Compound & Space group & Case & Method & Remark & Result \\
\hline
tetragonal Fe6CoSi & P4/mmm & - & DFT (r2SCAN) & - & density of states within about 0.4 eV of the Fermi level 0.546 states/eV per atom; spin polarisation near the Fermi level -37.70 %; largest spin moment on one atom 2.668 μB \\
monoclinic Ta2W2Se7Te & Pm & Se_i⁰ center, supercell of 24 atoms & r2SCAN+rVV10 & - & density of states within about 0.4 eV of the Fermi level 0.327 states/eV per atom \\
α-Sn & Fd-3m & - & hybrid DFT (HSE06) & - & density of states within about 0.4 eV of the Fermi level 0.030 states/eV per atom \\
D022 VAl3 & - & Fe_V center, 1 out of 9 & DFT (r2SCAN) & - & density of states within about 0.4 eV of the Fermi level 0.212 states/eV per atom; spin polarisation near the Fermi level 12.03 %; net spin moment of the cell 2.219 μB; largest spin moment on one atom 2.329 μB \\
Ti5Si3 & I4/mcm & Sn substituting for Si (10-fold site), 1 in 12 & DFT (r2SCAN) & - & density of states within about 0.4 eV of the Fermi level 1.019 states/eV per atom \\
tetragonal Y4In3GaAl8 & I4/mmm & - & HSEsol & - & density of states within about 0.4 eV of the Fermi level 0.295 states/eV per atom; energy of mixing from YGaAl2 and YInAl2 in the P4/mmm structure 3.700 meV/atom \\
cubic Pt7Cu & Fm-3m & Mg_Cu center, 1 out of 4 & hybrid DFT (HSE06) & - & density of states within about 0.4 eV of the Fermi level 0.839 states/eV per atom \\
trigonal YGa3Al2 & P-3m1 & V_Y⁰ center, supercell of 36 atoms & hybrid DFT (HSE06) & doubtful & density of states within about 0.4 eV of the Fermi level 0.340 states/eV per atom \\
tetragonal Sc5InAl2 & I4/mcm & - & MS-B86bl & - & density of states within about 0.4 eV of the Fermi level 0.954 states/eV per atom \\
LaYFe2CSi2 & Cm & - & DFT-PBEsol & - & density of states within about 0.4 eV of the Fermi level 0.520 states/eV per atom; shear modulus (Hill average) 68.33 GPa; Young's modulus (Hill average) 170.9 GPa; highest zone-centre vibration of the computed cell 836.7 cm⁻¹; energy of mixing from Y2Fe2CSi2 and La2Fe2CSi2 in the C2/m structure 24.41 meV/atom; Poisson's ratio (Hill average) 0.251 \\
MgLi3 & Pm-3m & Pb substituting for Li, 1 in 24 & SOGGA & - & density of states within about 0.4 eV of the Fermi level 0.436 states/eV per atom \\
tetragonal RhNiCu6 & P4/mmm & V_Cu⁰ center (next to 8 Cu and 4 Ni), supercell of 32 atoms & GAM & - & density of states within about 0.4 eV of the Fermi level 0.797 states/eV per atom \\
Ti2CGe & R-3m & neutral C interstitial, 28-atom cell & hybrid DFT (HSE06) & - & density of states within about 0.4 eV of the Fermi level 0.384 states/eV per atom \\
trigonal TaTi2SiC4 & P3m1 & N_C center (next to 3 Si and 1 Ta), 1 out of 16 & hybrid DFT (HSE06) & - & density of states within about 0.4 eV of the Fermi level 0.139 states/eV per atom \\
rhombohedral V6Nb & R-3 & - & DFT (r2SCAN) & - & density of states within about 0.4 eV of the Fermi level 1.490 states/eV per atom \\
rhombohedral AgInSe2 & R-3m & Mg_Ag center, 1 out of 7 & DFT-PBEsol & - & density of states within about 0.4 eV of the Fermi level 0.250 states/eV per atom \\